DFT results

[harmonic transition-state theory on r²SCAN+rVV10//rev-vdW-DF2] dissociation of adsorbed CH₂C(CH)NH₂ into adsorbed CH₂C(C)NH₂ and H on Mo/N-terminated β-Mo₂N(001) (remark: the same calculation in rev-vdW-DF2 missed its lab check on barriers; the program warned about an electronic state): log10 of the forward rate constant in s⁻¹ (200 °C) = 10.4, log10 of the forward rate constant in s⁻¹ (300 °C) = 10.9, log10 of the forward rate constant in s⁻¹ (400 °C) = 11.2, log10 of the backward rate constant in s⁻¹ (300 °C, per site at unit coverages) = 9.3
[rev-vdW-DF2 with HSE06 band edges] A-type lanthanum(III) oxide, H-on-O substitution (H(O)), on the 1a site with 6 La + 6 O neighbours at a mean 2.94 Å, with the pure elements as reservoirs (remark: a lower state may be missing; not checked against measurements): formation energy with Fermi level in mid gap = 3.84 eV, most stable charge with Fermi level in mid gap = 1 e
[r²SCAN+SOC] orthorhombic K₂SrIn₇ (Cmcm), r2SCAN structure, axes a < b < c: ballistic conductance per area (across the (111) plane) = 0.184 ×10¹⁵ S/m²
[ωB97M-V//ωB97X-D3(BJ)] gas-phase dissociation HfCl3(NEtMe)⁻ → HfCl3⁻ + NEtMe (remark: not checked against measurements): dissociation energy at 0 K = 3.48 eV
[r²SCAN+rVV10] HNEtMe adsorbed on amorphous HfO2 with 6.7 OH per nm², coverage 0.84 per nm², intact (remark: one small patch, and a learned potential made the glass): deformation energy of the surface = 0.27 eV, deformation energy of the adsorbate = 0.03 eV, interaction energy of the deformed adsorbate and surface = -1.69 eV, nonlocal dispersion term of the adsorption energy = -0.46 eV
[r²SCAN ΔSCF on r²SCAN+rVV10 geometries] α-cristobalite SiO2(101) with 4.9 Si-CH3 per nm², surface C atom (bonded to 3 H, and to N of the adsorbate; 1.9 Å above the adsorbate-free surface's top heavy atom) beside reacted N2O (turned into CH3N2O (with CH3 from the slab, on Si)), coverage 0.61 per nm² (remark: its lab check passed, but had no case like this; other products may be lower): core-level C 1s binding energy (from the vacuum level of the adsorbate-free surface, calibrated to one measured line) = 291.24 eV
[ωB97M-V//r²SCAN+rVV10] amorphous Ta2O5 with 4.7 OH per nm², reaction [C2H3O2]H* + HfCl4 → [C2H3O2]HfCl3* + HCl at a full inhibitor layer of acetic acid (bound by AcOH + OH* → C2H3O2* + H2O; 3.9 per nm²), 1.27 nm² cell (remark: not checked against measurements; one patch of a glass that a learned potential made; the slab has a lower form): reaction energy (from the separated reactants to the adsorbed products) = -0.88 eV, reaction energy (from the separated reactants to the separated products) = -0.64 eV
[transition-state theory on rev-vdW-DF2//r²SCAN+rVV10] clean Cu(111), reaction MoO2Cl* → MoO2* + Cl* (further dissociation; following MoO2Cl2 → MoO2Cl* + Cl*; the grafted Mo is bonded to three Cu of the surface), 0.88 nm² cell (remark: not checked against measurements): log10 of the rate constant of crossing the barrier in s⁻¹ (100 °C) = -2.6, log10 of the rate constant of crossing the barrier in s⁻¹ (200 °C) = 0.7, log10 of the rate constant of crossing the barrier in s⁻¹ (300 °C) = 2.9, log10 of the rate constant of crossing the barrier in s⁻¹ (400 °C) = 4.4
[transition-state theory on r²SCAN+rVV10] amorphous Al2O3 with 7.2 OH per nm², reaction O-H* + AlMe3 → O-AlMe2* + CH4 (AlMe3 = trimethylaluminium) at a full inhibitor layer of aniline (bound by aniline + OH* → C6H6N* + H2O; 4.5 per nm²), 1.11 nm² cell, gas at 10 Pa (remark: not checked against measurements; one patch of a glass that a learned potential made; the slab has a lower form; with estimated vibrations): Arrhenius activation energy of the reaction from the adsorbed state (250 °C) = 1.03 eV, log10 of the prefactor of the reaction from the adsorbed state in s⁻¹ (250 °C) = 13.1, log10 of the rate constant of the reaction from the adsorbed state in s⁻¹ (250 °C) = 3.2, log10 of the reverse rate constant in s⁻¹ (250 °C) = -1.8, log10 of the reaction probability per collision (250 °C) = -13.5
[harmonic transition-state theory on RPBE//rev-vdW-DF2] SiBrN(CH₃)₂(ads) → N(CH₃)₂(ads) + SiBr(ads) on Si-terminated t-WSi₂(112): log10 of the forward rate constant in s⁻¹ (200 °C) = 12.9, log10 of the forward rate constant in s⁻¹ (300 °C) = 12.9, log10 of the forward rate constant in s⁻¹ (400 °C) = 13.0, log10 of the backward rate constant in s⁻¹ (300 °C, per site at unit coverages) = 8.3
[LAK on r²SCAN geometries] amorphous In-Ga-Zn oxide (In:Ga:Zn = 1:2:1), O atom (bonded to 3 In and 1 Ga at 1.98 to 2.23 Å), defect-free, quenched sample 4 (remark: such values missed their lab check; a learned potential made the glass): quadrupole coupling C_Q of ¹⁷O = 1.67 MHz
[CCSD(T)//PBE0-D3(BJ)] gas-phase reaction GaMe(NMe2)2 → GaMe(NMe2) + NMe2 (remark: not checked against measurements): bond dissociation enthalpy at 298 K = 322.5 kJ/mol
[r2SCAN] beta-Ga2O3 (C2/m), P on Ga's site, charge +2, at a 4-fold site of Ga, Cs symmetry, local vibrational mode: the 2nd highest of 4: share of the mode's kinetic energy (on the defect's P) = 0.44, share of the mode's kinetic energy (on an O 1.56 Å from the defect's P) = 0.28, share of the mode's kinetic energy (on an O 1.57 Å from the defect's P) = 0.25
[transition-state theory with Eckart tunneling on ωB97M-V//ωB97X-D3(BJ)] gas-phase reaction CH3CH2SH + Si(CH3)(OSiH3)3 → CH4 + Si(OSiH3)3(SCH2CH3), second reactant: a molecular model of a methyl; surface modeled: a low-k organosilicate (remark: not checked against measurements): log10 of the rate constant in cm³ molecule⁻¹ s⁻¹ (100 °C, high-pressure limit) = -48.6, log10 of the rate constant in cm³ molecule⁻¹ s⁻¹ (200 °C, high-pressure limit) = -41.9, log10 of the rate constant in cm³ molecule⁻¹ s⁻¹ (300 °C, high-pressure limit) = -37.4, log10 of the rate constant in cm³ molecule⁻¹ s⁻¹ (400 °C, high-pressure limit) = -34.2
[r2SCAN] amorphous In-Ga-Zn oxide (In:Ga:Zn = 3:1:1), O atom (bonded to 4 In; 3.05 Å from the defect) at an O vacancy holding one H (charge +1; as H on metal; the missing O was bonded to 3 In; nearest metals In at 2.0 Å, In at 2.1 Å, In at 2.2 Å, In at 3.2 Å and Ga at 3.6 Å) (remark: not checked against measurements; a learned potential made the glass; without the cell's charged background, about 0.2 eV higher per unit of positive charge; with the core hole its sign may differ): initial-state O 1s binding-energy shift (relative to its element's mean in the defect-free film) = -0.01 eV, initial-state O 1s binding-energy shift (relative to the same atom without the defect) = 0.08 eV
[rev-vdW-DF2//r²SCAN+rVV10] H/Si(111) surface, H-covered everywhere but the reaction site, reaction Cl* + H* → HCl(g) (recombinative desorption) at two neighbouring top atoms (Si-Cl and Ge-H), 1.15 nm² cell (remark: r2SCAN+rVV10 missed its lab check on barriers; a state with two lone dangling bonds may have a lower, spin-polarized form; the saddle may be that of another motion): activation barrier = 2.39 eV, reverse barrier (from the adsorbed products) = 0.04 eV, overall barrier (largest rise from any state to a later one, desorption included) = 2.86 eV
[RPBE] a regular C-C bond near the interface of SiO2 on the polar faces of 4H-SiC (model 4), 1.1 Å into the 4H-SiC from interface 1, the Si face, (0001), of 4H-SiC against SiO2, total charge 0, reaction: C-C + H2 → C-H + H-C (remark: one path at one site in one model; not checked against measurements): forward barrier = 3.62 eV, reverse barrier = 3.23 eV, reaction energy (final less initial state) = 0.40 eV
[optB88-vdW//rev-vdW-DF2] SiCl₃I on the silicon-terminated IrSi(011) surface, Miller index referred to axes b < a < c (remark: the same calculation in rev-vdW-DF2 missed its lab check): adsorption energy (negative if bound) = -0.70 eV, formation energy (against HCl(g), SiH4(g), HI(g) and H2(g)) = -3.80 eV
[r²SCAN-D4//ωB97X-D3(BJ)] O⁻ formation from gaseous CrO₂Cl(NH₂) by electron-induced ion-pair dissociation, leaving CrOCl(NH₂)⁺ (remark: not checked against measurements; the double hybrid and the other functionals disagree): thermochemical threshold energy at 0 K = 12.45 eV
[ωB97M-V/SMD//B3LYP-D4 with 12 explicit outer waters] [Zr(C₂H₃O₂)(OH)₄(H₂O)]⁻(aq), octahedral, singlet, ligand bound by 1 carboxyl O; ligand, in any protonation state: acetate: total intrinsic atomic orbital charge on the outer waters = -0.44 e
[HSE06] V_Si near the HfO₂/Si(001) interface, 3.1 Å into the Si from interface 1, the upper (001) face of Si against HfO2, at a site bonded to 4 Si (remark: one site in one model): net spin moment (charge state -2) = 0.00 μB, shortest distance across the vacancy, Si-Si (charge state -2) = 2.65 Å
[ωB97M-V//ωB97X-D3(BJ)] gaseous Pt(CO)2, name: dicarbonylplatinum: C 2p share of the extra electron's orbital in the relaxed anion = 64 %, O 2p share of the extra electron's orbital in the relaxed anion = 23 %, share of the extra electron's orbital in the relaxed anion that lies outside the free atoms' occupied shells = 13 %, root-mean-square radius of the extra electron's orbital in the relaxed anion = 2.5 Å
[scalar-relativistic r²SCAN] free pair of neutral chromium and iodine atoms, lowest electronic state found, spin-unrestricted: expectation value of S² (2.2 Å apart) = 8.79
[DD-PBE0] one added water molecule (whole or as two hydroxyls) in amorphous In-Zn oxide (In:Zn = 1:3), at a site beside a void where it rests at charge 0 as two hydroxyls, with O bonded to Zn at 2.00 Å, Zn at 2.20 Å, In at 2.30 Å, and O bonded to Zn at 2.04 Å, Zn at 2.15 Å, Zn at 2.19 Å, Fermi level at the conduction band minimum, against water vapour (remark: a learned potential made the glass; not checked against measurements, and a related check on crystals missed; without dispersion; one site in one model): formation energy (charge 0) = -0.84 eV